DFT results

According to r2SCAN meta-GGA, a (0001)-oriented surface of ScTiN2 (space group No. 166) (terminated by a half-occupied layer of Sc, with N beneath) has a WF of 3.63 eV. According to r2SCAN meta-GGA, a (100)-oriented surface of MgHf3N4 (space group No. 221) (MgHfN2-terminated, with Hf2N2 beneath) has a WF of 2.36 eV.